fcc Fe in Fm-3m by DFT-PBE (remark: not the ground state) → net magnetic moment 1.0 μB per atom [experiment: Fe (fcc, Fm-3m): saturation moment per atom 2.5 μB (film, metastable fcc, epitaxial, high-spin, lattice constant 3.65 A)]
Tl4Cl7 in R-3m, at 4 GPa by DFT-r2SCAN → volume 27 Å³ per atom
TiNbRu2 in P4/mmm by PET-OMat-S (machine-learned potential) (remark: without LO-TO splitting) → highest zone-center phonon frequency 290 cm⁻¹
Mn$_2$Ba$_3$O$_6$ in R-3c, No. 167 by PBE+U → formation energy -2.6 eV per atom